N6STe2Zr6 (P-31m) was studied in DFT-LDA (remark: doubtful: it includes the strain energy of another functional's geometry), where its enthalpy of formation equals -1.77 eV/atom.

Within DFT (r2SCAN), a Pt dopant on an Ir site in arsenopyrite-type IrN2 (site fraction 1/12) is found to have a total spin magnetic moment of the cell of 1 Bohr magnetons and a largest local magnetic moment (spin contribution) of 0.320 Bohr magnetons.

Ag6AuPd (P-6m2) was studied in HISS, where its density of electronic states g(E) within roughly 0.4 eV on either side of the Fermi level equals 0.227 states/eV per atom.

Within DFT (PBEsol), the La2NiSb(010) surface (Pnma) (9.0-Å-thick slab) is found to have a work function Φ of 3.08 eV.

Within hybrid DFT (HSE06), the AlCu6Y2(11-20) surface (P-3m1) (10.7-Å-thick slab) is found to have a density of electronic states g(E) within roughly 0.2 eV on either side of the Fermi level of 0.450 states/eV per atom.

Within DFT (r2SCAN), Al5Mn2Sc (I4/mmm) is found to have a density of electronic states g(E) within roughly 0.4 eV on either side of the Fermi level of 0.420 states/eV per atom, a spin polarization P close to the Fermi level of -21.93 % and a largest local magnetic moment (spin contribution) of 3.163 Bohr magnetons.

Within hybrid DFT (HSE06), the neutral Sc vacancy (next to 2 O, 1 P and 3 S) in OP2S3Sc6 (P-1) (periodic cell with 36 atoms) is found to have a density of electronic states g(E) within roughly 0.4 eV on either side of the Fermi level of 0.282 states/eV per atom.

A thin (100)-oriented layer of Fe10Si (t ≈ 10 Å, outermost Fe atoms replaced with Ru) was studied in hybrid DFT (HSE06), where its magnetic moment equals 2.50 μ_B/atom.